Computed values

Hf0.889Zr0.111Se2 (P-3m1), random alloy
functional: HSE06
calculated energy band gap: 1.12 eV